rev-vdW-DF2 run on CH2CH2OH on Ru(0001) at an initial Cp coverage of 1.9 nm⁻², A = 1.59 nm² finished: Bader charge on the adsorbate (net) = -0.32 e, work function change upon adsorption, ΔΦ = -0.28 eV, highest harmonic vibrational frequency of the adsorbate = 3446 1/cm
rev-vdW-DF2 run on NH2NH on I-precovered Mo(321) (6.3 I/nm²), A = 1.11 nm² finished: Bader charge on the adsorbate (net) = -0.49 e, work function change upon adsorption, ΔΦ = -0.12 eV, highest harmonic vibrational frequency of the adsorbate = 3289 1/cm
rev-vdW-DF2 run on atomic N adsorbed on Ir(111) precovered with 1.9 (MeCp) per nm², 1.61 nm² cell finished: Bader charge on the adsorbate (net) = -0.79 e, work function change upon adsorption, ΔΦ = 0.03 eV, highest harmonic vibrational frequency of the adsorbate = 536 1/cm
rev-vdW-DF2 run on SiH2Cl2 on Si-terminated tetragonal WSi2(112) with 8.0 preadsorbed Cl atoms per nm², A = 1.24 nm² (remark: the surface itself rearranges; the layer rearranges into a lower form than its reference; the layer has a lower arrangement that the search missed; may include a further rebuilding of the surface) finished: Bader charge on the adsorbate (net) = 0.01 e, work function change upon adsorption, ΔΦ = 0.12 eV, highest harmonic vibrational frequency of the adsorbate = 2218 1/cm